Crystal  Space group  System  Functional  Remark  Result
lead tin selenide (Pb₇SnSe₈)  Fm3̄m  keeping the Pb₇SnS₈ lattice  mBJ  doubtful: the gap is so narrow that the bands may be crossed or inverted  calculated smallest direct gap 0.071 eV
Mg2Cu2Ga3  C2/m  -  GGA-PBEsol  -  energy of formation -0.19 eV per atom
rhenium tungsten oxide (ReW₃O₁₂)  Im3̄m  -  PET-OMat-S (machine-learned potential)  -  volume 14.2 Å³ per atom
palladium nickel silicide (PdNi₇Si₈)  Cm  biaxially strained by -1% in the (010) plane  r²SCAN  -  lattice constant a 11.20 Å; lattice constant b 6.749 Å; lattice constant c 5.165 Å; density 6.314 g/cm³; mean distance to the nearest neighbour 2.276 Å; shortest distance from Ni to its first shell of neighbours 2.242 Å
barium tin telluride (BaSn₂Te₃)  P3̄m1  P3̄m1 site ordering, fraction of unlike pairs = 17%  vdW-DF3-opt1  doubtful: it includes the strain energy of another functional's geometry  energy relative to the P-3m1 order with 33% unlike pairs -12.70 meV/atom
Hg3BeSTe3  R3m  -  GGA-PBEsol  -  bulk modulus 48 GPa
strontium copper antimonide (SrCuSb)  P4/nmm  -  HSE  -  calculated band gap 0.00 eV
intermetallic V₈Re  I4/mmm  -  MACE-MPA-0 (machine-learned potential)  -  volume 13.6 Å³ per atom
magnesium tin oxide (Mg₆SnO₈)  Fm3̄m  -  LAK  doubtful  hole mass (harmonic mean over directions) 1.593 m_e
brownmillerite In₂O₅Sr₂  -  biaxially strained by -1.6% in the (100) plane  r²SCAN  doubtful  hole mass (harmonic mean over directions) 0.713 m_e
Sc2S3  Fddd  +0.8% uniaxial strain along [001]  SevenNet-l3i5 (machine-learned potential)  -  energy relative to the unstrained cell 0.402 meV/atom; uniaxial stress, positive in tension 0.746 GPa
indium gallium tungsten oxide (InGaWO₆)  P3̄1c  -  B3PW91  -  calculated band gap 4.44 eV
hafnon (hafnium silicate)  -  -  r²SCAN  doubtful: the result may have an error that comes from the set-up or the analysis  mean electron mass 3.40 electron masses
intermetallic La₄Sn₃  R3̄  keeping the La₄Zn₃ lattice  r²SCAN  -  bulk modulus 85 GPa
hafnium telluride (Hf₃Te₂)  I4/mmm  +0.75% strain applied along the [100] axis  HSE06+D3(BJ)  -  calculated band gap 0.00 eV
FOP  P2₁  -  DFT-LDA  doubtful  hole mass (harmonic mean over directions) 1.199 m_e